First-principles data

the Ba-Sr-Ca-Au compound BaSrCa₂Au [P4/mmm] was studied in r2SCAN, where its interband ε2 (0.5 eV) equals 54, its interband ε2 (0.75 eV) equals 40, its interband ε2 (1 eV) equals 26, its interband ε2 (1.25 eV) equals 19, its interband ε2 (1.5 eV) equals 13 and its interband ε2 (2 eV) equals 5.8.

ZrS [P4/nmm] was studied in r2SCAN, where its states at the Fermi level equals 0.67 per eV per atom.

Within r2SCAN+U, yttrium chromium ruthenium oxide (Y₂CrRuO₇) [Imma] is found to have a plasma frequency of 0.98 eV, a rms Fermi velocity of 1.60 ×10⁵ m/s, a resistivity times mean free path of 85.1 ×10⁻¹⁶ Ω m², a lowest plasma frequency of 0.94 eV, a highest plasma frequency of 1.02 eV and a resistivity times mean free path along best axis of 78.2 ×10⁻¹⁶ Ω m².

HoGaO3 [Pnma] was studied in r2SCAN, where its bulk modulus equals 206 GPa.

sodium lithium neptunium sulfide (NaLiNpS₃) [P2₁/m] was studied in r2SCAN, where its electrons per atom (filled shells, Np 6d) equals 2.3, its electrons per atom (filled shells, Np 5f) equals 3.9, its band centre from the valence band top (filled shells, Np 5f) equals -0.72 eV, its electrons per atom (filled shells, S 3p) equals 4.7 and its band centre from the valence band top (filled shells, S 3p) equals -1.88 eV.

Within r2SCAN+rVV10, OsOCl₄ [P2₁/c] is found to have a volume of 23.5 Å³/atom.

radium thorium phosphide (RaThP₂) [R-3m] was studied in r2SCAN+rVV10, where its field gradient Vzz (Ra) equals -23.4 ×10²¹ V/m², its field gradient's asymmetry (Ra) equals 0.00, its field gradient Vzz (Th) equals 10.9 ×10²¹ V/m², its field gradient's asymmetry (Th) equals 0.00, its quadrupole coupling size (Th) equals 819 MHz and its highest NQR line (Th) equals 246 MHz.

GeTe [P3m1] was studied in r2SCAN+rVV10, where its interband ε2 (0.5 eV) equals 0.00, its interband ε2 (0.75 eV) equals 0.00, its interband ε2 (1 eV) equals 0.00, its interband ε2 (1.25 eV) equals 0.07, its interband ε2 (1.5 eV) equals 2.7 and its interband ε2 (2 eV) equals 5.7.

Within r2SCAN, chromium manganese arsenide (CrMnAs) [P4/nmm] is found to have an electrons per atom (filled shells, Cr 3d) of 5.1, a band centre from the Fermi level (filled shells, Cr 3d) of -2.48 eV, an electrons per atom (filled shells, Mn 3d) of 5.5, a band centre from the Fermi level (filled shells, Mn 3d) of -3.74 eV, an electrons per atom (filled shells, As 4s) of 1.6 and a band centre from the Fermi level (filled shells, As 4s) of -12.28 eV.

C₁₄H₈N₂ [C2/c] was studied in r2SCAN+rVV10, where its formation energy equals 0.11 eV/atom.

the Zr-Ru-Al compound ZrRu₅Al₄ [P4/mmm] was studied in r2SCAN, where its permittivity at 633 nm (ε1) equals 3.3 and its permittivity at 633 nm (ε2) equals 9.6.

the Mg-Ti-Rh-In compound MgTiRhIn [F-43m] was studied in r2SCAN with spin–orbit coupling, where its valence spin splitting equals 0.00 meV, its valence spin splitting coefficient α equals 0.05 eV Å, its conduction spin splitting equals 0.00 meV and its conduction spin splitting coefficient α equals 0.09 eV Å.

SrZnPBr [R-3m] was studied in r2SCAN+rVV10, where its quadrupole coupling size (Br) equals 18.3 MHz and its highest NQR line (Br) equals 9.17 MHz.

FrAsH [C2/m] was studied in r2SCAN+rVV10, where its nearest neighbours (As–H) equals 1.54 Å and its nearest neighbours (Fr–H) equals 3.17 Å.

Within r2SCAN, the Li-Th-Pt-Ga compound LiThPt₂Ga₂ [P-3m1] is found to have an electrons per atom (filled shells, Ga 4s) of 1.2, a band centre from the Fermi level (filled shells, Ga 4s) of -6.77 eV, an electrons per atom (filled shells, Ga 4p) of 2.3 and a band centre from the Fermi level (filled shells, Ga 4p) of -3.22 eV.

Within r2SCAN+U, barium zinc manganese fluoride (BaZnMnF₇) [P2₁/c] is found to have a mean Bader basin volume (Ba) of 23.5 Å³, a mean Bader basin volume (Zn) of 8.6 Å³, a mean Bader basin volume (Mn) of 7.6 Å³ and a mean Bader basin volume (F) of 13.3 Å³.